Crystal & Space group & System & Method & two-signed thermopower at 600 K [μV/K] \\
\hline
rhombohedral Li4CaBi2 & #166 & - & Boltzmann transport in two models of scattering (r²SCAN's bands fitted to HSE06's, with spin-orbit coupling) & 0 \\
hexagonal Li4SrBi2 & #194 & temperature: 600, bands: hse06, doping: 20 & Boltzmann transport in two models of scattering (r²SCAN's bands fitted to HSE06's, with spin-orbit coupling) & 0 \\
α-gallium germanium telluride & - & temperature: 600, doping: 20 & DFT-r2SCAN & 192 \\